Calculated properties

When Ga$_3$Al$_3$PAs$_2$Sb$_3$ (Cm) is calculated with HSE06, the excess enthalpy over a mechanical mixture of Cm Ga$_6$PAs$_2$Sb$_3$ and Cm Al$_6$PAs$_2$Sb$_3$ is 17.84 meV per atom.